When WMo3S3Te5 in No. 6 is calculated with DFT (r2SCAN), the direction-averaged hole mass mh (harmonic mean) is 1.844 mₑ.

When Ga4Al4P7As in P3m1 (+1% uniaxial strain along [0001]) is calculated with GLLB-SC, the direction-averaged hole mass mh (harmonic mean) is 0.307 mₑ.

When WSe3 in P4/ncc (-1.5% biaxial strain in the (001) plane, other dimensions held) is calculated with r²SCAN+rVV10, the direction-averaged hole mass mh (harmonic mean) is 1.561 mₑ.

When h-BN in No. 194 (uniaxial [0001] strain of +3%) is calculated with DFT (LDA) (remark: doubtful), the direction-averaged hole mass mh (harmonic mean) is 0.987 mₑ.